silicon (Si) in No. 227, Ge_Si at a Lomer edge dislocation, Burgers vector 1/2⟨110⟩, line along ⟨110⟩, glide plane (001), core structure: 5/7 ring, one defect per 15.4 Å of line by HSE06 on r2SCAN geometries (remark: the same calculation in r2SCAN missed its lab check; the crystal between the cell's cores is strongly sheared) -> binding energy to the dislocation (positive = attractive) at a Fermi level 0.23 eV above the VBM 0.21 eV, binding energy to the dislocation (positive = attractive) at a Fermi level 0.93 eV above the VBM 0.21 eV
germanium dangling bond with two O back-bonds and one Ge back-bond near the GeO2/Ge(001) interface (model no. 2), 1.1 Å into the amorphous GeO2 from interface 1, total charge 0, reaction: Ge• + HF → Ge-F + H by RPBE (remark: one path at one site in one model; an end point may not be fully relaxed; the path dips below its start; not checked against measurements) -> energy of the initial state with respect to the neutral dangling bond plus free HF 0.31 eV